{"compound": "chromium silicon telluride (CrSiTe3)", "space_group": "R-3, rhombohedral", "system": "ultrathin sheet, 1-layer-thick film", "method": "PBE+D3(BJ)", "avg. NN distance rNN [Å]": 2.522, "z_max − z_min of the atomic positions [Å]": 3.455, "unit cell dimension a [Å]": 6.721}
{"compound": "HfMoN2", "space_group": "P-6m2, hexagonal", "system": "(11-20) slab, 7.4 Å thick film", "method": "DFT (PBEsol)", "avg. NN distance rNN [Å]": 2.092, "film thickness measured between the outermost atomic centers [Å]": 6.037, "min. internuclear distance [Å]": 2.018}
{"compound": "Co3Al4", "space_group": "C2/m, monoclinic", "system": "(110) slab, 10.9 Å thick film", "method": "DFT (PBEsol)", "avg. NN distance rNN [Å]": 2.323, "film thickness measured between the outermost atomic centers [Å]": 8.883, "min. internuclear distance [Å]": 2.205}
{"compound": "galena (lead(II) sulfide)", "space_group": "Fm-3m, cubic", "system": "(001) slab, 14.8 Å thick film", "method": "r2SCAN meta-GGA", "avg. NN distance rNN [Å]": 2.835, "film thickness measured between the outermost atomic centers [Å]": 11.75, "min. internuclear distance [Å]": 2.794}